DFT results

Al(dmap)I2 adsorbed on Al/Cu-terminated θ-CuAl2(101) (dmap: 1-dimethylamino-2-propoxide) was studied in rev-vdW-DF2 (remark: some starts fell apart, so it may be short-lived), where its d_Al–O of the adsorbed species equals 1.84 Å, its d_C–O of the adsorbed species equals 1.46 Å, its maximum C–N bond distance in the adsorbate equals 1.50 Å and its maximum Al–I bond distance in the adsorbate equals 2.81 Å.